DFT results

Crystal	Symmetry	Theory	Remark	Result
intermetallic YCuIn3	I4mm, No. 107	DFT (r2SCAN)	-	average volume per atom 23 Å³ per atom
bismuth chromium tungsten oxide (BiCr2WO8)	Cmmm, No. 65	r2SCAN+U	metallic, and in good metals electrons carry most of the heat	Pugh's ratio B/G 2.06; longitudinal elastic wave velocity (vl) 6.62 km/s; transverse sound velocity 3.59 km/s; vm 4.01 km/s; ΘD 530 K; κ_min 1.5 W/mK